First-principles data

The reaction [C2H3O2]* + Ru(acac)3 → acac* + [C2H3O2]Ru(acac)2 (Ru(acac)3 = tris(acetylacetonato)ruthenium) at a full inhibitor layer of acetic acid (bound by AcOH + OH* → C2H3O2* + H2O; 3.4 per nm²) on amorphous SiO2 with 4.1×10¹⁴ OH/cm² (1.45 nm² of surface per supercell) was studied in optB88-vdW//r2SCAN+rVV10 (remark: not checked against measurements; one patch of a glass that a learned potential made; the slab has a lower form), where its reaction energy (from the separated reactants to the adsorbed products) equals 0.34 eV and its reaction energy (from the separated reactants to the separated products) equals 0.61 eV. Interstitial Mn in zinc-blende SiGe (F-43m) (an ordered alloy, net spin 4 μB at charge +1 and 3 μB at charge 0) was studied in DD-r2SCAN (remark: the spin is unsure; from an extrapolated curve; such barriers missed their lab check, and real ones can be far lower), where its classical capture barrier from the configuration-coordinate curves (electron capture at charge +1) equals 0.11 eV and its classical capture barrier from the configuration-coordinate curves (hole capture at charge 0) equals 2.25 eV. Within PBEsol, La,Sc-codoped polar orthorhombic (Pca2_1) HfO2 with La on 6.25% and Sc on 6.25% of the cation sites and compensating vacancies on 3.12% of the O sites (fully relaxed, single Hf28La2Sc2O62 SQS) (remark: not checked against measurements) is found to have a lattice constant a of 5.244 Å, a lattice constant b of 5.035 Å and a lattice constant c of 5.092 Å. Within vdW-DF2, BCl3 adsorbed on bare Mo(110) (coverage 0.89 per nm², intact) (remark: the same calculation in r2SCAN+rVV10 missed its lab check; at best metastable, as a reacted form is lower in r2SCAN+rVV10) is found to have an adsorption energy (negative if bound) of -1.23 eV. Si-H bond oxidation by aqueous HO2⁻ (SiGe cluster model Si(GeH3)(SiH3)2-H) (explicit solvation by 3 extra waters, 1 molar etchant, oxidation in more than one elementary step) was studied in B3LYP-D4/C-PCM (remark: this method missed its lab check), where its Gibbs energy rise at 25 °C (between the two points that set ωB97M-V's barrier) equals 85.8 kJ/mol. Within r2SCAN+rVV10, the reaction C4H12NSi* + H2 → C4H13NSi + H* at a full inhibitor layer of bis(dimethylamino)dimethylsilane (bound by SiMe2(NMe2)2 → SiC4H12N* + C2H6N*; 1.1 per nm²) on clean TiN (100) facet (1.78 nm² of surface per supercell) (remark: its electronic state is in doubt; other bonds change too) is found to have a Bader charge of the reacting Ti atom at the transition state of 1.90 e and a Bader charge of the reacting Si atom at the transition state of 2.94 e. SiI4 on a Si(100)-(2×1) slab whose dimer atoms each carry one Cl (molecularly adsorbed at 0.85 per nm²) was studied in r2SCAN+rVV10, where its deformation energy of the surface equals 0.00 eV, its deformation energy of the adsorbate equals 0.00 eV, its interaction energy of the deformed adsorbate and surface equals -0.42 eV, its nonlocal dispersion term of the adsorption energy equals -0.32 eV, its zero-point energy change on adsorption equals 0.01 eV and its highest harmonic wavenumber of the adsorbate equals 407 cm-1. Within r2SCAN+rVV10, a bilayer of MoSSe (S-Mo-Se from the bottom) on WSe2 with its upper layer shifted 7/12 of the cell's long diagonal from AbA AcA stacking (sites lettered from the bottom, anions in capitals, strained to a common lattice, AbA BaB is at 1/3) (remark: not checked against measurements) is found to have an energy relative to AbA BaB stacking of 21.33 meV per unit cell, an interlayer spacing between the facing atomic planes of 3.275 Å and an electrostatic potential step (vacuum above minus below) of 614.0 mV.